Simulation summary

Compound & Symmetry & Method & Result \\
\hline
Ag$_{3}$Te$_{2}$Se$_{4}$ & C2/m, no. 12 & r²SCAN+rVV10 & field gradient Vzz (Te) -48.0 ×10²¹ V/m²; field gradient's asymmetry (Te) 0.46 \\
CdPtSbO$_{6}$ & P-31c, no. 163 & DFT (r2SCAN) & field gradient Vzz (Cd) -1.27 ×10²¹ V/m²; field gradient's asymmetry (Cd) 0.00; field gradient Vzz (Sb) 7.69 ×10²¹ V/m²; field gradient's asymmetry (Sb) 0.00; quadrupole coupling size (Sb) 101 MHz; highest NQR line (Sb) 30.3 MHz \\